Calculated properties

Within r2SCAN meta-GGA, rhombohedral Al₃BC (R3m) is found to have a net moment of 0.00 μB/atom.